Simulation summary

We ran r2SCAN+rVV10 on Ca₃Cl₃N in Pm-3m and found that its volumetric mass density is 2.61 g/cm³, its energy above the convex hull of competing phases is 159 meV per atom and its cohesive energy is 4.32 eV atom⁻¹.